First-principles data

Within DFT-HSE06, a neutral carbon antisite on the aluminum site (4-fold site) in GdAl3C3 (space group P63/mmc) (cell size N_atoms = 42) is found to have a DOS within ~0.4 eV of EF of 0.057 states/eV per atom, a near-EF spin polarization of 36.89 %, a net spin magnetization integrated over the cell of 42.88 μB and a highest spin magnetic moment among all atomic sites of 7.047 μB.
A selenium atom occupying an oxygen lattice site in BaCu2O2 (space group I41/amd) (1 out of 12) was studied in DFT-r2SCAN, where its calculated widest band gap in the vicinity of the Fermi level equals 1.694 eV and its calculated energy gap between occupied and unoccupied states equals 1.694 eV.
A (010) slab of Y3Si (space group Pnma) (film thickness 13.6 Å) was studied in DFT-r2SCAN, where its work function φ equals 3.0 eV.
Within HISS, a neutral As vacancy in a sheet of Sb3AsS6 (40-atom cell) (remark: doubtful) is found to have an E_vac − E_VBM of 5.7 eV.